Computed values

Calculations on Cs2RbVCl6 in P-1, triclinic with r2SCAN+U yield a calculated E_gap of 1.64 eV.
With r2SCAN meta-GGA, we obtain for Fe2AlS4 in Fd-3m, cubic a calculated E_gap of 0.00 eV.